{"formula": "Ag3Pd/Ag(111) at −1% strain, 200 °C", "xc": "RPBE", "d-band centre (εd) [eV]": -3.77, "minimum exchange energy with the second layer [eV]": -0.22}
{"formula": "Si–5% Ge alloy with gallium doping of 10^18.1 cm⁻³, grown at 650 °C under a hydrogen partial pressure of 10^−1 bar and post-annealed at 300 °C", "xc": "VASP (PBEsol)", "remark": "an upper limit", "base-10 logarithm of the compensating charge per cubic centimeter": 12}
{"formula": "LiBiTeO6", "sg": "R3, #146", "xc": "optB86b-vdW", "theoretical density [g/cm3]": 5.93, "formation energy with respect to competing phases [meV/atom]": 179}
{"formula": "K(PF6)Kr2", "sg": "Fm-3m, #225", "xc": "r2SCAN meta-GGA", "calculated band gap [eV]": 8.02}
{"formula": "ScGeAsO6", "sg": "P312, #149", "xc": "a learned potential, which relaxed it where DFT didn't", "MLIP-optimized volume [Å³ per atom]": 10.08, "MLIP formation energy of the MLIP-relaxed structure [eV/atom]": -2.397, "distance to the convex hull for the structure optimised solely with a machine-learnt potential [meV/atom]": 20}
{"formula": "NiGaGe", "sg": "F-43m, #216", "xc": "r2SCAN meta-GGA", "formation energy [eV/atom]": -0.27}
{"formula": "SmPtGe", "sg": "Pnma, #62", "case": "(201) facet", "xc": "r2SCAN meta-GGA", "E_vac − EF [eV]": 3.40}
{"formula": "Rb2BaCaF6", "sg": "P21, #4", "xc": "DFT-LDA", "volume per atom [Å³ per atom]": 18.6}
{"formula": "LiTl3Cl6", "sg": "P21/c, #14", "xc": "r²SCAN+rVV10", "magnetization M [μ_B/atom]": 0.00}
{"formula": "LiOH·H2O", "sg": "C2/m, #12", "xc": "rev-vdW-DF2", "formation energy [eV/atom]": -1.35, "experiment": "formation enthalpy -1.36 eV/atom"}
{"formula": "Ba2P2Se6", "sg": "P21/c", "case": "interstitial H", "xc": "r²SCAN+rVV10, against HSE06's band edges", "donor depth below Ec [eV]": 1.53, "acceptor level of interstitial hydrogen above the valence-band maximum [eV]": 1.59, "deepest defect level measured from the nearest band edge [eV]": 1.53}
{"formula": "TlCl3", "sg": "C2/m, #12", "xc": "HSE06 hybrid DFT", "calculated smallest valence-to-conduction band separation at the same k-point [eV]": 3.40}
{"formula": "Li4(SO4)S", "sg": "C2, #5", "xc": "r2SCAN meta-GGA", "magnetization M [μ_B/atom]": 0.00}
{"formula": "SbB3O6", "sg": "C2, #5", "xc": "r²SCAN with spin-orbit coupling", "r2SCAN+SOC band gap [eV]": 4.43}
{"formula": "scheelite-type TlTcO4", "xc": "HSE06 hybrid DFT", "calculated band gap [eV]": 3.16}
{"formula": "crystal of germanium grown at 700 °C with gallium impurities at a density of 10^18.5 cm⁻³", "xc": "VASP (PBEsol with hybrid band edges)", "log10 p (cm^-3)": 18.50}
{"formula": "HoOF", "sg": "P-43m, #215", "xc": "r2SCAN meta-GGA", "theoretical density [g/cm3]": 8.53, "formation energy with respect to competing phases [meV/atom]": 24, "experiment": "HoOF (phase not stated): density 8.4 g/cm³"}
{"formula": "VO3 (threefold site) adjacent to Si in HfO2 with Δμ(O) = −3 eV", "xc": "VASP (PBEsol, Makov-Payne)", "energy depth of the first captured electron [eV]": 1.07, "photoionization energy of the first trapped electron [eV]": 2.08, "EB [eV]": 0.855}
{"formula": "silicon dimer capped by NC (left) and F (right)", "xc": "VASP (PBE, initial state)", "N 1s binding energy shift [eV]": -0.89, "Si(2p) core-electron binding energy shift at the right atom [eV]": 0.69}
{"formula": "CsBe2AlS4", "sg": "Ima2, #46", "xc": "HSE06 hybrid DFT", "calculated smallest valence-to-conduction band separation at the same k-point [eV]": 4.57}
{"formula": "o-ScRuSi", "xc": "r2SCAN meta-GGA", "volume per atom [Å³ per atom]": 15.9}
{"formula": "GaAs, doped with 10^18.1 cm⁻³ Zn, grown at 520 °C with anion share 0.6 and 10^−1 bar of hydrogen, annealed at 400 °C", "xc": "VASP (PBEsol with hybrid band edges)", "log10 p (cm^-3)": 18.04, "base-10 logarithm of the compensating charge per cubic centimeter": 13.16, "solute supersaturation Δμ [eV]": -0.420}
{"formula": "ZnSb2O4", "sg": "Pbcn, #60", "xc": "r²SCAN+D4", "theoretical density [g/cm3]": 5.79, "formation energy with respect to competing phases [meV/atom]": 48}
{"formula": "AgCdSb2O7", "sg": "Imma, #74", "xc": "r2SCAN meta-GGA", "theoretical density [g/cm3]": 7.03, "formation energy with respect to competing phases [meV/atom]": 9, "cohesive energy (E_coh) [eV/atom]": 3.92}
{"formula": "LuPt3B", "sg": "P4mm, #99", "xc": "r2SCAN meta-GGA", "volume per atom [Å³ per atom]": 15.5}
{"formula": "cubic perovskite CsCaCl3", "sg": "Pm-3m", "xc": "r²SCAN+rVV10", "theoretical density [g/cm3]": 3.00, "formation energy with respect to competing phases [meV/atom]": -19, "cohesive energy (E_coh) [eV/atom]": 4.08, "experiment": "density 2.9 g/cm³"}
{"formula": "PdSnF8", "sg": "C2/m, #12", "case": "(100) facet", "xc": "rev-vdW-DF2", "E_surf [J/m²]": 0.11}
{"formula": "CeZrOs4", "sg": "P-3m1, #164", "xc": "GGA-PBE", "theoretical density [g/cm3]": 15.50, "formation energy with respect to competing phases [meV/atom]": 21, "cohesive energy (E_coh) [eV/atom]": 7.65, "electronic DOS g(EF) [per eV per atom]": 1.00}
{"formula": "BaTh2Si6", "sg": "P6/mmm", "xc": "r2SCAN meta-GGA", "volume per atom [Å³ per atom]": 22.0}
{"formula": "BaLuInTe4", "sg": "Pmc21, #26", "xc": "r²SCAN+rVV10", "formation energy [eV/atom]": -1.30}
{"formula": "NaBaH3", "sg": "Pm-3m", "xc": "r²SCAN+rVV10", "theoretical density [g/cm3]": 3.59, "formation energy with respect to competing phases [meV/atom]": 27, "cohesive energy (E_coh) [eV/atom]": 2.56}
{"formula": "BaAcAl6", "sg": "Pmm2, #25", "xc": "r2SCAN meta-GGA", "formation energy [eV/atom]": -0.34}